DFT results

[r2SCAN meta-GGA] CrHfKS4 (Pm, no. 6): shortest Cr–S distance = 2.45 angstrom, shortest Hf–S distance = 2.52 angstrom, shortest K–S distance = 3.16 angstrom
[r2SCAN meta-GGA] B7Ho3W (Cmcm, no. 63): closest B–B contact distance = 1.81 angstrom, shortest W–B distance = 2.33 angstrom, shortest Ho–B distance = 2.63 angstrom
[r2SCAN meta-GGA] CaCuAlGe2 (I-4m2): shortest Al–Ge distance = 2.52 angstrom, shortest Cu–Ge distance = 2.52 angstrom, shortest Ca–Ge distance = 3.19 angstrom
[r2SCAN meta-GGA] O4PtRb4 (C2/m, no. 12): shortest Pt–O distance = 1.94 angstrom, shortest Rb–O distance = 2.78 angstrom